Calculated properties

We ran DD-RSH-CAM on Rh(Pb) in tetragonal PTO and found that its minimum Rh–O interatomic distance in charge state -1 is 2.03 Å and its magnitude of the Rh displacement from its lattice site for defect charge -1 is 1.52 Å.
We ran HSE06 on Rh on Y's site in rhombohedral YOF (space group R-3m) and found that its minimum Rh–O interatomic distance in charge state -3 is 2.10 Å, its magnitude of the Rh displacement from its lattice site for defect charge -3 is 1.17 Å, its minimum Rh–O interatomic distance in charge state -4 is 2.06 Å and its magnitude of the Rh displacement from its lattice site for defect charge -4 is 1.22 Å.